First-principles data

Crystal & Symmetry & Method & Result \\
\hline
V₅Fe₆Ni & #71 & DFT (r2SCAN) & volume 12.4 A^3/atom \\
C₁₂H₂₈Br₁₂Cu₆N₄Pb & #148 & r²SCAN+rVV10 & ⟨V_Bader⟩(N) 8.3 Å3; ⟨V_Bader⟩(H) 5.3 Å3; ⟨V_Bader⟩(Pb) 25.5 Å3; ⟨V_Bader⟩(Cu) 14.2 Å3; ⟨V_Bader⟩(C) 7.8 Å3; ⟨V_Bader⟩(Br) 35.3 Å3 \\
SrIrSn₂Ge & #107 & DFT (r2SCAN) & DOS at the Fermi level (SOC included) 0.39 per eV per atom \\
Na₂TlFeF₆ & #146 & r²SCAN+U & electron occupation of the 6s subshell per thallium atom 1.9; centre of gravity of the occupied Tl 6s states with respect to the top of the valence band -1.90 eV; electron occupation of the 6p subshell per thallium atom 0.4; centre of gravity of the occupied Tl 6p states with respect to the top of the valence band -2.86 eV; electron occupation of the 3d subshell per iron atom 5.5; centre of gravity of the occupied Fe 3d states with respect to the top of the valence band -5.68 eV \\
Sc₆Sn₂B & #225 & DFT (r2SCAN) & Drude plasma frequency 2.64 eV; r.m.s. Fermi speed 3.09 ×10⁵ m/s; resistivity–mean free path product (ρλ) 22.8 ×10⁻¹⁶ Ω m²; charge-current spin polarization Pj 39 % \\
HfZrPd & #129 & DFT (r2SCAN) & ε2^inter(0.5 eV) 30; ε2^inter(0.75 eV) 35; ε2^inter(1 eV) 39; ε2^inter(1.25 eV) 28; ε2^inter(1.5 eV) 29; ε2^inter(2 eV) 29 \\
Mg2PdSn & P63/mmc & DFT (r2SCAN) & maximum ρλ over the transport axes 55.6 ×10⁻¹⁶ Ω m² \\
BiPd6O8 & Fm-3m & DFT (r2SCAN) & DOS at the Fermi level (SOC included) 0.34 per eV per atom \\
Zr₂Be₂Zn & #65 & DFT (r2SCAN) & volume 15.5 A^3/atom \\
RbK₄CuAs₂ & #194 & r²SCAN+rVV10 & conduction-band effective mass 0.25 mₑ \\
Nb3PdAu & I4mm & DFT (r2SCAN) & ħω_p (intraband, unscreened) 4.21 eV; smallest principal value of unscreened ħω_p 3.22 eV; lowest plasmon frequency 11.38 eV; total solar absorptance of an opaque surface 39 %; visible transmittance T_vis at a film thickness of 10 nm 15 %; spectral width of the hyperbolic regime 0.00 eV \\
MnAgZn & P4/nmm & DFT (r2SCAN) & maximum ρλ over the transport axes 13.0 ×10⁻¹⁶ Ω m² \\
MgAu₂Ga & #194 & DFT (r2SCAN) & shear modulus 40.4 GPa; elastic modulus (E) 108 GPa; transverse contraction ratio 0.33; volumetric mass density 11.2 g cm⁻³; bulk modulus B 107 GPa; universal anisotropy factor AU 0.06 \\
K₂ZrSe₂S & #15 & hybrid DFT (HSE06) & theoretical min. direct gap 2.46 eV; theoretical Eg (with SOC) 2.35 eV \\
Co₂PaO₄ & #74 & r²SCAN+U & conduction-band density-of-states effective mass 3.6 mₑ; Nc at 300 K 1.7e+20 cm^-3; energy difference from the first conduction band to the next with the same spin 0.09 eV; energy offset to the CBM of the other spin channel 0.00 eV; effective mass of a hole (m*h) 4.8 mₑ; DOS effective mass m*_DOS (holes) 4.8 mₑ \\
La₅ZnIn₄ & #123 & DFT (r2SCAN) & maximum ρλ over the transport axes 34.0 ×10⁻¹⁶ Ω m²; charge-current spin polarization Pj 1 % \\